Simulation summary

At the HSE06 level, an N vacancy in a stack of orthorhombic Hf0.5Zr0.5O2 between TiN(111) electrodes (electrode site coordinated to 6 Ti, 3.5 Å in from interface 1, density per area 6.3×10¹³ cm⁻²) (remark: one site in one model; the oxide holds a little charge at the Fermi level; run without spin; only its sign was checked against measurements) shows a shift of the electron barrier (positive if the effective work function rises) of 0.03 eV.

At the PBEsol level, Y-for-Al substitution in the amorphous Al₂O₃ layer of an Mo(110)-electrode stack (2.7 Å from the outermost electrode plane at interface 1, site bonded to 4 O, 8.9×10¹³ cm⁻²) (remark: one site in one model; includes a wider rearrangement of the stack; another form of the defect shifts it differently; only its sign was checked against measurements) shows a shift of the electron barrier (positive if the effective work function rises) of 0.30 eV.